1. Sc3Zr2Co2, (001) slab, with a thickness of about 15 Å, orientation given in the ordered crystal's own axes: GGA-PBEsol lattice parameter a 3.241 Å, unit cell dimension b 10.90 Å, nearest-neighbor distance averaged over all atoms 2.507 Å, out-of-plane distance between the outermost atoms 13.56 Å
2. Ba2PdAu3Zn4 [P-4m2], Hg substituting for Au (Hg_Au) (4-fold site), on 1 of 12 sublattice sites: r2SCAN meta-GGA lattice parameter a 4.662 Å, c lattice constant 10.28 Å, ⟨d⟩ from the doped site to its 4 NNs 2.673 Å, lattice volume change on a per-atom basis 0.570 %